| Crystal | Symmetry | Case | Functional | Result |
|---|---|---|---|---|
| GaIrGe(111) surface | F-43m, cubic | sites: 2 | RPA, on RPBE's structures | adsorption energy of CO in the random phase approximation -0.95 eV |
| Au<sub>3</sub>IrZr<sub>2</sub>(100) surface | Amm2, orthorhombic | sites: 2 | the study of adsorption in the RPA (on RPBE's orbitals and r2SCAN's structures) | adsorption energy of CO in the random phase approximation -1.60 eV; RPA energy of CO bound to a single surface atom minus that at its lowest-energy other site 0.07 eV |